Calculated properties

r²SCAN predicts that CuPt2Li6 (space group R-3m, #166) has a states at Fermi level with spin-orbit coupling of 0.26 per eV per atom and a cohesive energy with spin-orbit coupling of 3.00 eV/atom.
r²SCAN gives Cu2AuAlSe4 (space group I-42m) a states at Fermi level with spin-orbit coupling of 0.75 per eV per atom.
r²SCAN predicts that VHfB4 (space group Immm, #71) has a states at Fermi level with spin-orbit coupling of 0.26 per eV per atom and a cohesive energy with spin-orbit coupling of 6.75 eV/atom.
r²SCAN gives PtNbTi2 (space group P42/mmc, #131) a states at Fermi level with spin-orbit coupling of 0.66 per eV per atom and a cohesive energy with spin-orbit coupling of 5.85 eV/atom.
r²SCAN gives Ga2Pt3Ge (space group P21/m, #11) a states at Fermi level with spin-orbit coupling of 0.25 per eV per atom.
r²SCAN gives CoY4Sb (space group P21/m, #11) a states at Fermi level with spin-orbit coupling of 0.43 per eV per atom.
r²SCAN predicts that Pt14PdTi (space group P4/mmm, #123) has a states at Fermi level with spin-orbit coupling of 1.13 per eV per atom.
r²SCAN+rVV10 predicts that La5GeBi2 (space group Pbam) has a states at Fermi level with spin-orbit coupling of 0.91 per eV per atom.
r²SCAN predicts that Al2TaHf3C2 (space group P3m1, #156) has a states at Fermi level with spin-orbit coupling of 0.30 per eV per atom and a cohesive energy with spin-orbit coupling of 6.73 eV/atom.
r²SCAN predicts that Zr2RhIr3Si4 (space group P-4m2) has a states at Fermi level with spin-orbit coupling of 0.50 per eV per atom and a cohesive energy with spin-orbit coupling of 6.42 eV/atom.
r²SCAN gives Pb3KCs4F12 (space group Im-3m, #229) a states at Fermi level with spin-orbit coupling of 0.27 per eV per atom.
r²SCAN gives Ir3Rh2La (space group P6/mmm, #191) a states at Fermi level with spin-orbit coupling of 1.16 per eV per atom and a cohesive energy with spin-orbit coupling of 5.99 eV/atom.